Calculations on the reaction O-H* + AlHMe2 → O-AlMe2* + H2 (AlHMe2 = hydridodimethylaluminium) on SiOCH, modeled as methylated amorphous SiO2 with 2.8 Si-CH3 and 1.4 OH per nm² (1.45 nm² supercell) with r2SCAN+rVV10 (remark: this method missed its lab check on barriers; one patch of a glass that a learned potential made; the slab may have a lower form) yield a ΔE‡ (from the adsorbed state) of 0.38 eV and a transition-state energy relative to the separated reactants of -0.75 eV.